Simulation summary

When cubic CoAgAl in #216 is calculated with DFT (PBEsol) (remark: not the ground state), the volume is 16.5 Å³/atom.